{"formula": "outward S diffusion at NiSi(111) (Ni/Si termination)", "case": "b < a < c convention, S at 1.3 atoms/nm², hopping from its ground-state site 2.15 to 4.3 Å deep to that within 2.15 Å", "xc": "rev-vdW-DF2", "remark": "not checked against measurements; a host atom moved far off its site; metastable, as a structure with a displaced host atom lies over 1 eV lower; the saddle leads to a state with a displaced host atom; not the effective barrier, as the route passes a lower minimum that would trap the atom", "ETS − EIS without zero-point energy [eV]": 0.01}
{"formula": "outward O diffusion at CoSi2(110) (Co/Si termination)", "case": "oxygen overlayer of 9.9 atoms/nm² (8 per cell), most loosely bound atom migrating from its most stable interstitial site in the top 2.15 Å to its most stable adsorption site, others left adsorbed", "xc": "r2SCAN+rVV10 on rescaled rev-vdW-DF2 geometries", "remark": "not checked against measurements; metastable, as a structure with a displaced host atom lies lower; a lower minimum on the inner side makes the barrier from there higher; the saddle leads to a state with a displaced host atom; not the effective barrier, as the route passes a lower minimum that would trap the atom", "ETS − EIS without zero-point energy [eV]": 1.00}
{"formula": "outward diffusion of Si at the Al/Ni-terminated NiAl(110) surface", "case": "1.4 Si atoms/nm², from its most stable site 2.15 to 4.3 Å deep to that on the surface", "xc": "rev-vdW-DF2", "remark": "not checked against measurements; metastable, as a structure with a displaced host atom lies over 1 eV lower; not the effective barrier, as the route passes a lower minimum that would trap the atom", "ETS − EIS without zero-point energy [eV]": 0.07}
{"formula": "hydrogen in-diffusion at the Al-terminated (001) surface of θ-CuAl2", "case": "9.6 hydrogen adatoms per square nanometer (7 per cell), all left on the surface but the most weakly bound, which moves from its best buried site no deeper than 2.15 Å to its best site 2.15 to 5 Å deep", "xc": "r2SCAN+rVV10 on rescaled rev-vdW-DF2 geometries", "remark": "not checked against measurements; a lower minimum on the outer side makes the barrier from there higher; the saddle leads to a state with another adatom moved; not the effective barrier, as the route passes a lower minimum that would trap the atom", "ETS − EIS without zero-point energy [eV]": 0.63}
{"formula": "outward diffusion of O at the Ir(100) surface", "case": "1.7 O atoms/nm², from its most stable site 2.15 to 4.3 Å deep to that up to 2.15 Å deep", "xc": "rev-vdW-DF2", "remark": "not checked against measurements; the real surface reconstructs, unlike this one; the saddle leads to a state with a displaced host atom; not the effective barrier, as the route passes a lower minimum that would trap the atom", "ETS − EIS without zero-point energy [eV]": 1.04}